{"compound": "thermal ALD of Mo on Mo(110) from MoH2Cp2, then N2H4", "system": "doses: 10 Pa for 2 s then 100 Pa for 10 s, with 5 s purges", "method": "a mean-field microkinetic model on rev-vdW-DF2 (worse than guessing on published processes)", "remark": "this model missed its lab check; the model has no sink for the precursor's carbon, so any that stays limits growth; saturation is unsure, as dense layers rebuild the surface; no growth of Mo, with solid C favoured; that may be false, as this functional puts deposition too far uphill; not yet steady", "net Mo growth per cycle (100 °C) [atoms/nm²]": 0.00}